Calculated properties

At the r2SCAN+rVV10 level, CaGeI$_{4}$ in #12 shows a mean bond length between the I site and its 3 nearest neighbours of 3.065 angstrom.